Task: estimate the DFT-PBEsol result for VFe2Hf (space group Fm-3m).
Answer: elastic stiffness constant C12 145.5 GPa, elastic stiffness constant C44 46.22 GPa, largest local spin magnetic moment μ_spin 0.676 μB, direction-averaged ωp 4.177 eV, orientationally averaged ρλ figure of merit 8.931 10⁻¹⁶ Ω m² and isotropic Poisson ratio (VRH) 0.367

Q: What does DFT-PBEsol give for ThNiPb (space group P-62m)?
A: The formation energy is -0.37 eV per atom.

Task: estimate the PET-OMat-S (machine-learned potential) result for ordered Sc0.5In0.25Al0.25N (space group Cm, no. 8).
Answer: lowest zone-center optical phonon frequency (negative if imaginary) 144.9 cm-1

In the lab, KBr (Fm-3m) shows a static permittivity of 4.88 (300 K).
Task: estimate the DFT-PBEsol result for CsCl-type KBr.
Answer: static dielectric constant ε0 8.3

Task: estimate the DFT-PBEsol result for CaTiMoO6 (space group P312, no. 149).
Answer: directional harmonic mean hole mass ⟨1/mh*⟩⁻¹ 1.818 m_e

Q: What does DFT-PBEsol give for LiHF2 (space group R-3m, no. 166)?
A: The static dielectric constant ε0 is 7.3.

Task: estimate the DFT-PBE result for ordered In0.8Ga0.2Sb0.6P0.4 (space group Imm2, no. 44).
Answer: atomic volume 31.1 Å3/atom

Q: What does DFT-PBE give for Cs2TlBiBr6 (space group P4/mmm, no. 123) (P4/mmm-type order, 67% pairs of dissimilar atoms)?
A: The atomic volume is 44.2 Å3/atom.

Task: estimate the SevenNet-l3i5 (machine-learned potential) result for RbSbP2 (space group Fd-3m, no. 227).
Answer: lowest zone-center optical phonon frequency (negative if imaginary) -126.1 cm-1

Experiment gives unstrained SiC (β, cubic, F-43m) a density of 3.21 g/cm³ (theoretical).
Task: estimate the DFT-PBEsol result for 3C-SiC (-1.5% (110) biaxial strain).
Answer: volumetric mass density 3.297 g cm⁻³, mean nearest-neighbor separation 1.865 Å, minimum first-shell distance around C 1.865 Å, maximum first-shell bond length around carbon 1.879 Å and out-of-plane strain ε⊥ for the (110) orientation 0.506 %

Task: estimate the PET-OMat-S (machine-learned potential) result for Hf2Ti3N5 (space group I4/mmm).
Answer: formation energy -1.77 eV per atom

Q: What does DFT-PBEsol give for scheelite SrWO4 (-1.5% (001) biaxial strain)?
A: The atomic volume is 14.2 Å3/atom.

Task: estimate the MACE-MPA-0 (machine-learned potential) result for ordered LaNiGa1.5Al0.5 (space group Amm2, no. 38) (+1.5% (010) biaxial strain).
Answer: atomic volume 20.7 Å3/atom

Task: estimate the DFT-PBE result for CdCrGe (space group Pnma, no. 62).
Answer: largest local spin magnetic moment μ_spin 3.050 μB

Q: What does DFT (LDA) give for ZrMoN2 (space group P-6m2, no. 187) (+3% (0001) biaxial strain)?
A: The electronic DOS in a window of about ±0.2 eV centered on the Fermi energy is 0.287 states/eV per atom and the average Fermi velocity is 2.335 10⁵ m/s.

Q: What does DFT (LDA) give for Zn2SSe (space group P-4m2)?
A: The formation energy is -0.81 eV per atom.